Simulation summary

[DFT (LDA)] orthorhombic Si2CGe [Pmn21], (100) face, film thickness 10.1 Å: surface energy = 1.18 J/m²
[MACE-MPA-0 (machine-learned potential)] D019 Mg3Sn, (0001) face, film thickness 12.8 Å: surface energy = 0.46 J/m²
[DFT-PBE] monoclinic Co2Ag2Al3 [Cm], (010) face, film thickness 5.7 Å: surface energy = 1.60 J/m²
[DFT-PBE] orthorhombic CoAgSn2 [Pmn21], (100) face, film thickness 7.8 Å (remark: doubtful: it includes the strain energy of another functional's geometry): surface energy = 0.43 J/m²
[MACE-MPA-0+D3(BJ) (machine-learned potential)] orthorhombic MgZn2O3 [Imm2], (010) face, film thickness 9.7 Å: surface energy = 1.27 J/m²
[DFT (r2SCAN)] RuNiSi2 [Pmn21], (010) surface, 10.9 Å film: surface energy = 2.93 J/m²
[PET-MAD-S 1.6 (machine-learned potential)] orthorhombic RhWO2S2 [Cmmm], (010) face, film thickness 12.0 Å: surface energy = 1.11 J/m²
[RPBE] rhombohedral ZrTiCS [R3m], (11-20) face, film thickness 8.4 Å (remark: doubtful: it includes the strain energy of another functional's geometry): surface energy = 1.74 J/m²
[PBE+D4] aurostibite (AuSb2), (001) face, film thickness 10.0 Å (remark: doubtful: it includes the strain energy of another functional's geometry): surface energy = 0.68 J/m²
[r²SCAN+rVV10] trigonal InGaSb2 [P3m1], (11-20) face, film thickness 8.9 Å (remark: doubtful: it includes the strain energy of another functional's geometry): surface energy = 0.50 J/m²
[PET-OMat-S (machine-learned potential)] InScO3 [C2/m], (001) surface, 13.1 Å film: surface energy = 0.72 J/m²
[revPBE] MgAgAs-type YAuPb, (110) face, film thickness 14.3 Å (remark: doubtful: it includes the strain energy of another functional's geometry): surface energy = 0.86 J/m²
[DFT (LDA)] sinoite (Si2N2O), (010) face, film thickness 11.1 Å (remark: doubtful: it includes the strain energy of another functional's geometry): surface energy = 2.32 J/m²
[PW91] wurtzite BeO [P63mc], (11-20) surface, 10.8 Å film (remark: doubtful: it includes the strain energy of another functional's geometry): surface energy = 1.41 J/m²
[MEAM (force field)] fct PtFe, (110) face, film thickness 7.6 Å: surface energy = 2.76 J/m²
[PBE+D3(BJ)] orthorhombic AgLiS [Cmcm], (100) face, film thickness 9.0 Å (remark: doubtful: it includes the strain energy of another functional's geometry): surface energy = 0.60 J/m²